crystal; symmetry; system; method; calculated lowest direct band-gap energy E_dir [eV]; measured
ordered GaP0.6As0.4; R3m; -; PBEsol; 1.085; GaP0.6As0.4 (alloy, F-43m): smallest direct gap = 2.16 eV (polycrystal, 1e+17 carriers per cm³, 300 K, electroreflectance)
chalcopyrite AgInSe2; -; pressure: 6 GPa; LAK; 0.897; AgInSe2 (I-42d) at ambient pressure: band gap = 1.18 eV